Calculated properties

Ca lattice diffusion in face-centred cubic Rh was studied in DFT-PBEsol (remark: the same calculation in r2SCAN missed its lab check), where its Q = E_f + E_m (E_f = 0 if no defect must form) equals 3.51 eV.